At the PBEsol ΔSCF on r²SCAN+rVV10 geometries level, a surface Cu atom (bonded to 9 Cu, and to Zn of the adsorbate; 0.1 Å above the adsorbate-free surface's top heavy atom; one of 2 alike) beside intact adsorbed ZnEt2 on uncovered (111) face of copper (coverage 0.67 per nm²) (remark: its lab check passed, but had no case like this; at best metastable, as a reacted form is lower) shows a core-level Cu 2p3/2 binding energy (from the Fermi level, calibrated to one measured line) of 932.68 eV and a core-level Cu 2p3/2 binding-energy shift (relative to the substrate's own line) of -0.13 eV.